Calculated properties

Within r2SCAN, Pd2In2Al in P-3m1 (remark: metallic, and in good metals electrons carry most of the heat) is found to have a bulk/shear modulus ratio of 2.30, a longitudinal acoustic velocity of 4.69 km/s, a transverse sound velocity of 2.46 km/s, an average elastic wave velocity vm of 2.75 km/s, a Debye temperature θD of 310 K and a lower limit of lattice thermal conductivity of 0.77 W m⁻¹ K⁻¹.
Within r2SCAN+rVV10, C20H12N2O2 in P-1 is found to have an electric field gradient Vzz at O of -15.5 ×10²¹ V/m², an electric field gradient asymmetry η at the oxygen nucleus of 0.22, a modulus of the oxygen nuclear quadrupole coupling e²Qq/h of 9.62 MHz, a highest zero-field quadrupole resonance frequency of the O nuclei of 2.86 MHz, an electric field gradient Vzz at N of -6.40 ×10²¹ V/m² and an electric field gradient asymmetry η at the nitrogen nucleus of 0.37.
Cs3TlBi2 in Ibam was studied in r2SCAN+rVV10, where its dE_g/dP equals 162 meV/GPa, its calculated ∂Eg/∂(ln V) equals -1.64 eV, its calculated V(∂Eg^dir/∂V) equals -1.58 eV and its bulk modulus equals 10.1 GPa.
Within r2SCAN+rVV10, TaVTe3 in C2/m is found to have a net magnetization of 0.0 μB/atom.